First-principles data

LiAlSe2 [I-42d] by r2SCAN meta-GGA → ΔEf -1.28 eV/atom
Ba2FeF6 [I4/mmm] by r2SCAN meta-GGA → ΔEf -3.60 eV/atom
trigonal Zr2TiS6 [P-31m], P-31m-type order, 33% pairs of dissimilar atoms by DFT-LDA (remark: doubtful: it includes the strain energy of another functional's geometry) → ΔEf -1.59 eV/atom
triclinic C8H6Br4 [P-1] by DFT-LDA (remark: doubtful: it includes the strain energy of another functional's geometry) → ΔEf -0.10 eV/atom
triclinic Sb2SnTeSe4 [P1] by GGA-PBEsol → ΔEf -0.12 eV/atom
Nb3C2 [P4/mbm] by r2SCAN meta-GGA → ΔEf -0.29 eV/atom
PbCrF6 [R-3m] by GGA-PBEsol → ΔEf -2.44 eV/atom
rhombohedral AuGaSe2 [R-3m] by HSE06 hybrid DFT → ΔEf -0.37 eV/atom